Computed values

CuTa₂O₆ (copper(II) tantalate) in Immm, aluminum atom occupying a copper lattice site (Al_{Cu}) (site 2 of 2), 1 in every 4 substituted by PBEsol => net spin magnetization integrated over the cell 2 μ_B, largest atomic spin magnetic moment 0.476 μ_B
Mg₆GeO₈ in Fm3̄m by MACE-MPA-0 (machine-learned potential) => longitudinal sound speed in the polycrystalline material 8.285 km s⁻¹, speed of sound (shear waves, polycrystal) 5.020 km s⁻¹, θD from the mean sound velocity 761.7 K
Ga₃P₂As in Cc by HSE06 => theoretical VBM–CBM gap 2.15 eV
Ge₃Bi₂S₆ in Cm, arsenic atom occupying a sulfur lattice site (As_{S}) (site 3 of 6), 1 in every 18 substituted by r²SCAN+rVV10 => ΔE_sub 0.42 eV
SrIn2P2 in C2/m by PET-MAD-S 1.6 (machine-learned potential) => arithmetic mean of the Voigt and Reuss shear moduli 33.51 GPa, E_VRH 83.21 GPa, Hill-averaged Poisson ratio 0.241, longitudinal sound speed in the polycrystalline material 4.542 km s⁻¹, speed of sound (shear waves, polycrystal) 2.652 km s⁻¹, θD from the mean sound velocity 294.0 K
Cr₂FeRhN in P4/mmm by HSE12s => largest atomic spin magnetic moment 3.373 μ_B
TiIrGe in Pnma, neutral hydrogen interstitial (Hᵢ), supercell of 24 atoms by r2SCAN => near-Fermi-level density of states (DOS, window half-width ≈ 0.4 eV) 0.604 states/eV per atom
Be₁₇Zr₂ in R3̄m, neutral beryllium vacancy defect (Vac_{Be}) (12-fold site), supercell of 38 atoms by r²SCAN+SOC => near-Fermi-level density of states (DOS, window half-width ≈ 0.4 eV) 0.181 states/eV per atom